Calculated properties

[PBEsol] Al4InP4Sb (space group R3m, #160), +2% biaxial strain in the (0001) plane: reciprocal of the direction-averaged inverse hole effective mass = 0.271 m_0, strain energy = 8.577 meV per atom, mean in-plane normal stress in the tension-positive convention = 2.925 GPa